Relaxed structures from a DFT study of these cases:
- bulk wurtzite Al0.67Sc0.33N; ordered alloy with zigzag chains of the rarer cation, stress-free
- bulk bcc Mo; stress-free
- a shorted capacitor of wurtzite Al0.67Sc0.33N (0001) between Mo(110) electrodes; 8 cation planes thick, ordered alloy with zigzag chains of the rarer cation, bcc Mo strained to fit the film, abrupt single-domain model

They can include metastable forms, forms that only their symmetry keeps from distorting, and reference structures, such as a clean host or a free molecule. Many lattices were held, and may come from another functional. Learned potentials proposed many of the starting structures, and made any amorphous part.

A periodic stack of film and electrode (48 Al, 60 Mo, 71 N and 24 Sc atoms), relaxed in r2SCAN+rVV10 with its third lattice vector free:
203
Lattice="5.6364 0 0 -2.8182 14.7152 0 -2.1085 -0.3937 31.4186" pbc="T T T"
Al -0.241 3.237 0.007
Al -0.113 6.533 0.026
N 2.831 1.805 1.825
N 2.958 11.64 1.828
N 0.112 12.851 1.811
N -0.026 3.08 1.852
N 0.019 6.639 1.9
N 2.828 7.957 1.873
N 5.409 0.01 2.08
N 2.539 4.862 2.121
N -0.178 9.769 2.07
Sc -0.929 14.663 2.25
Sc -0.999 4.885 2.344
Sc 1.933 9.805 2.279
Al -1.017 8.095 2.448
Al 4.582 1.662 2.49
Al 1.748 3.186 2.484
Al 1.776 6.555 2.505
Al -0.94 11.457 2.469
Al 1.857 13.019 2.455
N -1.092 7.999 4.331
N -1.056 11.567 4.337
N 1.756 12.905 4.331
N 4.515 1.759 4.36
N 1.686 3.063 4.356
N 1.719 6.663 4.376
N 1.974 -0.043 4.483
N -0.881 4.873 4.546
N 1.994 9.794 4.482
Sc -0.106 -0.022 4.804
Sc 2.662 4.864 4.826
Sc -0.093 9.771 4.794
Al 2.741 1.629 4.938
Al -0.067 6.558 4.934
Al 2.773 8.114 4.923
Al 2.797 11.458 4.922
Al -0.027 13.012 4.924
Al -0.082 3.197 4.952
N 2.824 1.735 6.826
N 0.007 3.091 6.835
N 0.012 6.663 6.813
N 2.839 8.008 6.805
N 2.855 11.566 6.803
N 0.034 12.913 6.809
N -0.197 -0.027 7.02
N 2.59 4.869 7.013
N -0.199 9.784 6.982
Sc 1.882 -0.045 7.336
Sc -0.952 4.889 7.296
Sc 1.884 9.786 7.313
Al 4.608 1.643 7.403
Al 1.79 3.19 7.405
Al 1.792 6.567 7.392
Al -1.019 8.113 7.398
Al -1.005 11.457 7.396
Al 1.811 12.998 7.401
N 4.528 1.752 9.299
N 1.722 3.088 9.301
N 1.719 6.666 9.274
N -1.098 8.003 9.278
N -1.093 11.57 9.281
N 1.721 12.895 9.285
N -0.863 4.876 9.47
N 1.959 9.781 9.473
N 1.97 -0.017 9.558
Sc -0.146 -0.043 9.779
Sc 2.682 4.896 9.766
Sc -0.131 9.776 9.799
Al 2.764 1.662 9.87
Al -0.065 3.201 9.862
Al -0.056 6.565 9.877
Al 2.764 8.102 9.886
Al -2.869 11.453 9.892
Al -0.047 12.986 9.904
N 0.019 3.058 11.735
N 0.016 6.65 11.753
N 2.836 7.979 11.762
N -2.798 11.556 11.767
N 0.011 12.897 11.782
N -0.227 -0.051 11.92
N 2.594 4.854 11.932
N -0.215 9.763 11.949
Sc 1.866 -0.064 12.267
Al 1.779 3.209 12.347
Sc -0.942 4.876 12.259
Sc 1.878 9.764 12.295
Al -0.968 1.62 12.376
Al 1.783 6.556 12.381
Al -1.027 8.084 12.384
Al -1.023 11.434 12.386
Al 1.798 12.982 12.394
N -1.122 1.717 14.219
N 1.715 3.012 14.191
N -1.075 11.539 14.246
N 1.699 6.641 14.253
N -1.112 7.965 14.257
N 1.748 12.9 14.26
N 1.964 -0.056 14.373
N -0.852 4.839 14.373
N 1.971 9.764 14.431
Sc 2.68 4.841 14.728
Sc -0.113 -0.051 14.844
Al -0.065 3.169 14.849
Sc -0.124 9.745 14.782
Al 2.756 1.611 14.894
Al -0.083 6.519 14.883
Al 2.75 8.072 14.885
Al -2.848 11.441 14.869
Al -0.041 12.98 14.869
N 0.013 3.05 16.713
N -2.74 11.545 16.732
N 0.053 12.873 16.731
N 2.849 1.733 16.773
N 2.543 4.833 16.78
N -0.054 6.609 16.769
N 2.802 7.956 16.773
N -0.189 9.732 16.89
N -0.195 -0.052 16.962
Sc 1.896 9.78 17.311
Sc 1.908 -0.078 17.414
Al -0.997 1.624 17.434
Al 1.785 3.198 17.396
Sc -1.02 4.806 17.353
Al 1.742 6.468 17.352
Al -1.051 8.106 17.41
Al -0.949 11.399 17.401
Al 1.841 12.973 17.393
Mo -0.469 -0.104 19.776
Mo 0.468 2.439 19.943
Mo 1.506 4.841 19.903
Mo 2.418 7.313 19.94
Mo 0.393 9.766 19.904
Mo 3.29 2.345 19.96
Mo -0.379 7.181 19.978
Mo -2.335 9.757 20.042
Mo -1.477 12.228 20.024
Mo 1.347 12.194 20.007
Mo 2.34 -0.097 20.139
Mo -1.374 4.795 20.122
Mo -1.38 1.16 22.146
Mo -1.376 8.502 22.137
Mo 1.416 8.508 22.138
Mo -3.314 10.941 22.148
Mo 1.394 1.141 22.15
Mo -0.413 3.59 22.169
Mo 2.362 3.585 22.16
Mo 0.531 6.049 22.152
Mo -2.324 6.056 22.167
Mo -0.478 10.957 22.159
Mo -2.395 13.418 22.183
Mo 0.48 13.414 22.18
Mo -0.454 -0.067 24.388
Mo 2.349 -0.072 24.403
Mo 0.497 2.377 24.401
Mo 3.323 2.372 24.397
Mo -1.364 4.83 24.406
Mo 1.469 4.834 24.393
Mo -0.457 7.268 24.374
Mo 2.366 7.283 24.37
Mo -2.355 9.732 24.359
Mo 0.455 9.723 24.373
Mo -1.426 12.18 24.392
Mo 1.366 12.183 24.386
Mo 1.382 8.506 26.547
Mo 1.446 1.15 26.634
Mo -0.376 3.62 26.649
Mo -2.265 6.06 26.635
Mo 0.564 6.053 26.601
Mo -1.435 8.5 26.574
Mo -3.366 10.974 26.551
Mo -2.395 13.386 26.617
Mo 0.441 13.405 26.598
Mo -1.356 1.145 26.658
Mo 2.437 3.588 26.651
Mo -0.538 10.945 26.653
Mo 2.269 0.028 28.714
Mo -0.327 7.212 28.737
Mo -2.713 9.935 28.665
Mo -0.491 -0.267 28.845
Mo -2.109 2.289 28.832
Mo 1.714 4.776 28.782
Mo -1.351 4.889 28.832
Mo -1.447 12.176 28.796
Mo 0.544 2.416 28.884
Mo -3.261 7.45 28.867
Mo 0.112 9.521 28.944
Mo 1.179 12.174 28.926
N 2.238 1.459 30.537
N -3.085 11.231 30.52
N -0.63 2.607 30.705
N -0.477 6.252 30.732
N -0.279 12.517 30.698
N -3.195 7.592 30.933
N 2.521 4.521 31.14
N -0.045 9.425 31.181
N -3.002 14.274 31.225
Sc 3.385 -0.336 31.287
Sc 0.435 4.446 31.332
Sc -2.152 9.357 31.276
Al 0.534 1.246 31.382
Al 0.655 7.682 31.403
Al 0.76 11.084 31.399
Al -2.096 12.65 31.373
